DFT results

rutile (titanium dioxide), substitutional Ta on the Ti site (Ta(Ti)), charge 0, spin 1/2, about C2v symmetry, nucleus: Ti with 6 O at 1.92 to 2.00 Å, 3.56 Å from the atom with the most spin, mean of 2 alike by PBEsol on HSE06 geometries (remark: hardly checked against measurements for such a metal; the defect's images may have set the spin's place; the orbital term is left out, and may be large) -> A_dip(⁴⁷Ti) (A∥ = A_iso + 2A_dip) -0.35 MHz